Task: estimate the r2SCAN result for an O atom (bonded to 2 In and 2 Zn; 2.73 Å from the defect) at interstitial H (charge +1; as a hydroxyl; nearest metals In at 2.6 Å, In at 2.7 Å, In at 2.8 Å, In at 2.9 Å and In at 3.0 Å) in amorphous In-Zn-O with In:Zn = 2:1 (remark: such values missed their lab check; a learned potential made the glass).
Answer: ¹⁷O C_Q -2.05 MHz and asymmetry parameter of the nuclear quadrupole interaction 0.39

Task: estimate the r²SCAN+rVV10 result for Mn_4 cluster supported on a MoTe<sub>2</sub> monolayer (lowest-energy flat-lying configuration).
Answer: shortest Mn-Mn internuclear distance in the cluster 2.66 Å, closest contact with a surface Te atom 2.74 Å, net Bader charge of the cluster 1.35 e, net Hirshfeld spin moment of the cluster 0.0 μB and adhesion energy from a single-point free-cluster reference at the supported geometry (positive if bound) 2.94 eV

Task: estimate the ωB97X-D3(BJ) result for the transition state for the gas-phase ligand-exchange reaction PtCl₂(CO)₂ + Ga(CH₃)₃ → Pt(CH₃)Cl(CO)₂ + Ga(CH₃)₂Cl (singlet-state reaction).
Answer: imaginary frequency magnitude 158 cm⁻¹ and net charge of the first reactant fragment from Hirshfeld population analysis 0.16 e

Q: What does r²SCAN-D4//ωB97X-D3(BJ) give for the gas-phase dissociative ionization e⁻ + VH(NHMe)3 → VH(NHMe)2⁺ + NHMe + 2 e⁻ (remark: not checked against measurements)?
A: The thermochemical onset at 0 K is 9.82 eV.

Task: estimate the r²SCAN + Kubo-Greenwood on PBEsol geometries result for amorphous Ni36Al24C40 (melt-quenched, atoms at rest) (remark: this method missed its lab check on glasses; some light atoms bonded to each other; not fully relaxed; a learned potential made the glass).
Answer: residual resistivity 298 μΩ-cm

Q: What does r²SCAN+rVV10 give for a free-standing (0001) film of 10 cation layers cut from wurtzite (P63mc) ZnO (2×2 cell, with 2 × (OH⁻ added on the positive face and H⁺ added on the negative face) per 36 Å² cell) (remark: not checked against measurements)?
A: The percent change in the distance between cation planes 7 and 8 with respect to the bulk (counting from the positively polarized surface) is 0.2 %, the percent change in the distance between cation planes 8 and 9 with respect to the bulk (counting from the positively polarized surface) is 0.2 % and the percent change in the distance between cation planes 9 and 10 with respect to the bulk (counting from the positively polarized surface) is 0.5 %.

Task: estimate the unimolecular rate theory on CCSD(T)//PBE0-D3(BJ) result for gaseous IrH(PF3)4 (N<sub>2</sub> bath gas at 100 Pa, reactant at 10 Pa) (remark: the same calculation in ωB97M-V missed its lab check on main-group rates).
Answer: log k upper limit (base 10, k in s⁻¹) for total one-step unimolecular decomposition at 100 °C -2.5 and log k upper limit (base 10, k in s⁻¹) for total one-step unimolecular decomposition at 200 °C 2.3

Q: What does rev-vdW-DF2 give for the band of the O-H stretch of weakly hydrogen-bonded OH bonded to Si (2 modes per cell) at the reacting site after the step Al-O-H* + HfCl4 → Al-O-HfCl3* + HCl (earlier: AlMe3 monomer binds at O-H and loses Me as CH4, then H2O replaces the grafted group's Me with OH, releasing CH4 (twice)) on (101)-oriented alpha-cristobalite SiO<sub>2</sub> with 4.9 Q3 Si-OH surface sites per nm² (cell area 1.6 nm²) (remark: not checked against measurements; the product may have lower forms)?
A: The per-cell infrared absorption intensity for light polarized normal to the surface is 100 km/mol.